First-principles data

| Compound | System | Functional | Remark | Result |
|---|---|---|---|---|
| clean (0001) surface of cobalt | surface Co atom (bonded to 9 Co, and to 2 C and O of the adsorbate; 0.1 Å above the adsorbate-free surface's top heavy atom) beside intact adsorbed acetylacetone (enol), adsorbed at an areal density of 1.19/nm² | r²SCAN ΔSCF on r²SCAN+rVV10 geometries | its lab check passed, but had no case like this; about the mean of a spin-split line | Co 2p3/2 core-level shift with respect to the substrate line -0.06 eV; initial-state contribution to the Co 2p3/2 core-level shift relative to the substrate peak -0.06 eV; core-hole screening contribution to the Co 2p3/2 BE shift relative to the substrate signal 0.00 eV |
| Si-terminated bare CoSi2(111) surface (outermost trilayer Si-Co-Si) | surface Co atom (bonded to 7 Si, and to I of the adsorbate; 0.4 Å below the adsorbate-free surface's top heavy atom) beside intact adsorbed HI, adsorbed at an areal density of 0.91/nm² | PBEsol ΔSCF on r²SCAN+rVV10 geometries | its lab check passed, but had no case like this; at best metastable, as a reacted form is lower | Co 2p3/2 core-level shift with respect to the substrate line -0.29 eV |